DFT results

- free-standing (011) slab of polar orthorhombic (Pca21) Hf<sub>0.5</sub>Zr<sub>0.5</sub>O<sub>2</sub> with 8 cation layers, P<sub>s</sub> along c, interleaved Hf and Zr atomic layers, double-sided HCl adsorption, 3 per side per 37 Å² cell: r²SCAN+rVV10 (remark: not checked against measurements; it may have no barrier to the lower form; only metastable) bulk-referenced out-of-plane strain between cation planes 1 and 2 (labeled from the face with positive bound polarization charge) -7.9 %, bulk-referenced out-of-plane strain between cation planes 2 and 3 (labeled from the face with positive bound polarization charge) 4.1 %, bulk-referenced out-of-plane strain between cation planes 3 and 4 (labeled from the face with positive bound polarization charge) 0.2 %, bulk-referenced out-of-plane strain between cation planes 4 and 5 (labeled from the face with positive bound polarization charge) 1.1 %, bulk-referenced out-of-plane strain between cation planes 5 and 6 (labeled from the face with positive bound polarization charge) 0.9 %, bulk-referenced out-of-plane strain between cation planes 6 and 7 (labeled from the face with positive bound polarization charge) -1.7 %
- M-phase (P21/c) ZrO<sub>2</sub> (111) film with 5 layers of metal ions and vacuum on both sides, with 4 NH in place of 4 O per face in a 49 Å² surface unit cell: r²SCAN+rVV10 (remark: not checked against measurements) surface relaxation of the metal-layer spacing d_1,2 compared with the bulk crystal (first layer outermost, mean of both surfaces) -1.2 %, surface relaxation of the metal-layer spacing d_2,3 compared with the bulk crystal (first layer outermost, mean of both surfaces) 0.0 %
- free-standing (101) slab of polar orthorhombic (Pca21) HfO<sub>2</sub> with 8 cation layers, c-axis polarization, NH-for-O substitution on both sides of the slab (1 per side, cell area 36 Å²): r²SCAN+rVV10 (remark: not checked against measurements; it may have no barrier to the lower form; only metastable) bulk-referenced out-of-plane strain between cation planes 1 and 2 (labeled from the face with positive bound polarization charge) -24.5 %, bulk-referenced out-of-plane strain between cation planes 2 and 3 (labeled from the face with positive bound polarization charge) 10.9 %, bulk-referenced out-of-plane strain between cation planes 3 and 4 (labeled from the face with positive bound polarization charge) -2.6 %, bulk-referenced out-of-plane strain between cation planes 4 and 5 (labeled from the face with positive bound polarization charge) 1.7 %, bulk-referenced out-of-plane strain between cation planes 5 and 6 (labeled from the face with positive bound polarization charge) 2.0 %, bulk-referenced out-of-plane strain between cation planes 6 and 7 (labeled from the face with positive bound polarization charge) 5.8 %